Calculated properties

At the r2SCAN meta-GGA level, TaW3 in Ama2 shows a density of states within about 0.2 eV of the Fermi level of 0.610 states/eV per atom.
At the AM05 level, Ti3Bi in P63/mmc (+2% biaxial strain in the (0001) plane, other dimensions held) shows a density of states within about 0.2 eV of the Fermi level of 1.665 states/eV per atom.